DFT results

corundum (Al$_{2}$O$_{3}$), ruthenium substitutional on aluminum, charge +2, spin 3/2, about C3 symmetry, nucleus: Ru with 6 O at 1.89 to 1.96 Å, part of the defect and with the most spin | HSE (remark: not checked against measurements) | quadrupole coupling eQVzz/h of ¹⁰¹Ru: 4.29 MHz | field-gradient asymmetry η: 0.00